DFT results

compound & system & method & remark & result \\
\hline
thermal ALD of Mo on Mo(110) from Mo(CO)6, then NH3, then H2 & doses: 10 Pa for 2 s then 100 Pa for 10 s then 100 Pa for 10 s, with 5 s purges & a mean-field microkinetic model on rev-vdW-DF2 (worse than guessing on published processes) & this model missed its lab check; the model has no sink for the precursor's carbon, so any that stays limits growth; saturation is unsure, as dense layers rebuild the surface; unlimited, CVD-like growth from an endless supply of gas, with solid C favoured; the precursor alone deposits more if its residues can form a compound & net Mo GPC at 300 °C 11000 atoms/nm² \\
MoF$_6$/SiH$_3$CH$_3$ thermal ALD of MoSi$_2$ (MoF$_6$ dosed first) on Si-terminated t-MoSi$_2$(112) (t = tetragonal) & doses: 10 Pa for 2 s then 100 Pa for 10 s, with 5 s purges & a mean-field microkinetic model on r²SCAN+rVV10//rev-vdW-DF2 (worse than guessing on published processes) & this model missed its lab check; some by-products' volatility is assumed; saturation is unsure, as dense layers rebuild the surface; self-limited growth, with solid SiC favoured; the amount may depend on the film's assumed reach & net Mo GPC at 400 °C 3.5 atoms/nm²; net Si GPC at 400 °C 7.0 atoms/nm² \\
Mo$_3$Si film grown by thermal ALD from successive MoBr$_4$, SiHCl$_3$ and H$_2$ exposures, in that order, on Si-terminated Mo$_3$Si(110) & doses: 10 Pa for 2 s then 100 Pa for 10 s then 100 Pa for 10 s, with 5 s purges & a mean-field microkinetic model on RPBE//rev-vdW-DF2 (worse than guessing on published processes) & this model missed its lab check; growth from the precursor alone may be false; etching; that may be false, as this functional puts deposition too far uphill; etching may be this functional's error & net Mo GPC at 400 °C -0.56 atoms/nm²; net Si GPC at 400 °C -0.19 atoms/nm² \\